An O atom (neighbours Zn at 1.89 Å (which has 4 O), Zn at 1.90 Å (4 O), In at 2.08 Å (5 O); 3.85 Å from the defect) at an O vacancy holding one H (charge -1; as H on metal; the missing O was bonded to 3 In and 1 Ga; nearest metals Ga at 2.0 Å, Ga at 2.2 Å, In at 2.3 Å, In at 2.3 Å and In at 2.9 Å) in InGaZnO4 in the amorphous state was studied in HSE06 on r²SCAN geometries (remark: such values missed their lab check; a learned potential made the glass; metals trap two of the electrons, and in HSE06 such forms are almost never as stable as charge +1; includes a lasting rearrangement of the glass), where its quadrupole coupling C_Q of ¹⁷O equals 5.77 MHz and its field-gradient asymmetry η equals 0.38.